Calculated properties

| crystal | system | theory | remark | average adsorption energy per F atom relative to HF(g) − ½ H2(g), negative if exothermic [eV] |
|---|---|---|---|---|
| a layer of atomic F on the Al-terminated Al3Ti(110) surface | 5.7 F atoms/nm² | r2SCAN+rVV10 on rescaled rev-vdW-DF2 geometries | the same calculation in rev-vdW-DF2 missed its lab check on pure metals | -1.70 |